compound, space group, method, average bond length from Sb to its 6 closest atoms [angstrom]
KSbSTe, "P21/m, monoclinic", GGA-PBEsol, 2.926